Simulation summary

Compound; Symmetry; System; Functional; Square root of the one-axis MSD of zinc atoms at 298 K calculated with the r²SCAN functional [angstrom]
MoZn₅ intermetallic; P3̄m1; element: Zn; r²SCAN, harmonic; 0.09